| Formula | Case | Method | Remark | BE(C 1s) relative to E_vac of the surface prior to adsorption (single-line experimental calibration) [eV] |
|---|---|---|---|---|
| amorphous Al2O3 with 7.2 OH groups/nm² | C atom (in a molecule with no bond to the surface; bonded to H, 2 C and Ru; C-C 1.44 to 1.52 Å, C-Ru 2.15 Å; one of 4 alike) of intact adsorbed (benzene)(1,3-cyclohexadiene)ruthenium, coverage 0.90 per nm² | r2SCAN ΔSCF on r2SCAN+rVV10 geometries | its lab check passed, but had no case like this; one small patch, and a learned potential made the glass; the surface is metastable, as it has a lower form | 288.59 |